Simulation summary

1. sodium cobalt arsenide (NaCoAs) (#129): r2SCAN+rVV10 shear modulus 32 GPa, Young's modulus 79 GPa
2. strontium gold antimonide (Sr2AuSb) (#225): r2SCAN+rVV10 shear modulus 26 GPa, Young's modulus 64 GPa
3. lithium dysprosium phosphide (Li3DyP2) (#164): DFT (r2SCAN) shear modulus 57 GPa, Young's modulus 134 GPa
4. As3In5S3 (#8): DFT (r2SCAN) shear modulus 20 GPa, Young's modulus 51 GPa
5. zinc-blende BeS (#216): DFT (r2SCAN) shear modulus 70 GPa, Young's modulus 170 GPa
6. La3PtSi2 (Pnma): DFT (r2SCAN) shear modulus 29 GPa, Young's modulus 74 GPa
7. CuSb (P63/mmc): DFT (r2SCAN) shear modulus 29 GPa, Young's modulus 78 GPa
8. hexagonal GaMnNi: DFT (r2SCAN) shear modulus 67 GPa, Young's modulus 174 GPa
9. radium sulfide (RaS) (#225): r2SCAN+rVV10 shear modulus 23 GPa, Young's modulus 59 GPa
10. zirconium niobium oxide (Zr3NbO) (#221): DFT (r2SCAN) shear modulus 63 GPa, Young's modulus 166 GPa
11. intermetallic Pd8Au2Al (#12): DFT (r2SCAN) shear modulus 44 GPa, Young's modulus 122 GPa
12. Cl3OTb2 (#12): r2SCAN+rVV10 shear modulus 26 GPa, Young's modulus 65 GPa